Compound; Symmetry; Functional; V/N [Å³ per atom]
monoclinic HfZr3Ni4Ge4; Pm; DFT-r2SCAN; 15.4
rhombohedral Ca2SCl2; R-3m; vdW-DF-C09; 24.9
orthorhombic ordered Ge2.5Si1.5C; Imm2; PET-OMAD-S (machine-learned potential); 16.9
monoclinic Ba3Sr3ZrO8; C2/m; DFT-HSE06; 19.1